DFT results

formula  symmetry  case  method  result
calcite-type vanadium(III) borate  -  -  DFT (r2SCAN)  B$_{0}$ 206 GPa
BaAs$_{2}$S$_{4}$  P1  -  r2SCAN+rVV10  V/N 25.7 A^3/atom
SrIrSn2  Cmcm  no spin  r2SCAN+rVV10  formation enthalpy -0.63 eV/atom
Zr$_{2}$P  P-62m  -  DFT (r2SCAN)  magnetization M 0.00 Bohr magnetons per atom